Calculated properties

boron in place of silicon close to where SiO$_{2}$ meets the polar surfaces of the 4H polytype of SiC, 1.5 Å into the amorphous SiO2 from interface 2, the C face, (000-1), of 4H-SiC against SiO2, at a site bonded to 1 C + 3 O / DFT-HSE06 (remark: one site in one model) / net spin moment of the cell at charge +1 0.00 μB / shortest interatomic distance from the B atom to a bonded neighbour, O, charge state +1 1.331 Å / intrinsic atomic orbital (IAO) partial charge of B in charge state +1 0.71 e
near-interface V_Si at Al$_{2}$O$_{3}$/4H-SiC(0001), distance 5.9 Å into the 4H-SiC layer from interface 1, 4H-SiC Si-face (0001) / Al$_{2}$O$_{3}$, site with 4 bonds to C / DFT-HSE06 (remark: one site in one model; the defect moves or rebonds away from this site) / net spin moment of the cell at charge +1 1 μB / shortest C-C distance across the vacancy in charge state +1 1.56 Å / maximum Hirshfeld spin moment on a single atom (C), charge state +1 0.47 μB
Si on Ga's site with added H near the interface of Al2SiO5 on GaN(0001), 3.5 Å into the GaN from its (0001) gallium-face interface with Al$_{2}$SiO$_{5}$ (interface 1) / DFT-HSE06 (remark: one site in one model; the passivant doesn't stay bonded at the defect) / net spin moment of the cell at charge +1 1 μB / maximum Hirshfeld spin moment on a single atom (H), charge state +1 0.34 μB
C on O's site with added H near the interface of amorphous Al2O3 on β-Ga2O3(-201), at a depth of 3.4 Å inside the β-Ga$_{2}$O$_{3}$, measured from interface 1 / DFT-HSE06 (remark: one site in one model) / net spin moment of the cell at charge 0 1 μB / maximum Hirshfeld spin moment on a single atom (C), charge state 0 0.55 μB
a Si vacancy with added H near the interface of Si2N2O on Si(001), 3.5 Å into the Si from interface 1 / DFT-HSE06 (remark: one site in one model) / net spin moment of the cell at charge -1 2 μB / shortest interatomic distance from the H atom to a bonded neighbour, Si, charge state -1 1.489 Å / intrinsic atomic orbital (IAO) partial charge of H in charge state -1 -0.07 e / maximum Hirshfeld spin moment on a single atom (Si), charge state -1 0.57 μB
a Ga vacancy near the interface of Si3N4 on the polar faces of Al0.25Ga0.75N, 5.8 Å into the Al0.25Ga0.75N from interface 1, the metal face, (0001), of Al0.25Ga0.75N against Si3N4, at a site bonded to 4 N / DFT-HSE06 (remark: one site in one model; the defect moves or rebonds away from this site) / net spin moment of the cell at charge +4 1 μB / shortest N-N distance across the vacancy in charge state +4 1.27 Å / maximum Hirshfeld spin moment on a single atom (N), charge state +4 0.74 μB
substrate-free 1L-BiOCl with one adsorbed H atom / DFT-HSE06 (remark: the same atoms are lower as another defect; such sites, shapes and spins missed their lab check) / total spin moment, charge state 0 1 μB / distance from the H atom to its nearest Bi (charge 0) 3.94 Å / height of the H atom above the outermost atomic plane (q = 0) 2.54 Å / Bader net charge on hydrogen in charge state 0 0.01 e / total spin moment, charge state -1 0.0 μB / nearest-neighbour H–Bi distance in charge state -1 1.81 Å
one H atom on free-standing graphene with a six-atom hole (one ring) whose 6 rim atoms each carry one H, at the transition state for permeation / rev-vdW-DF2 on r2SCAN+rVV10 geometries (remark: changing places with one of the sheet's atoms may be far easier; changing places with one of the sheet's atoms is probably far easier) / total spin magnetic moment 0.92 μB